First-principles data

* TiCl⁺ + NH2 + 2e⁻ channel in electron ionization of gas-phase TiCl(NH2): r²SCAN-D4//ωB97X-D3(BJ) (remark: not checked against measurements) thermochemical threshold energy at 0 K 11.11 eV